Calculated properties

1. Ti$_4$S$_3$Se$_5$ in P3m1: DFT (PBE) DOS within ~0.4 eV of E$_F$ 0.294 states/eV per atom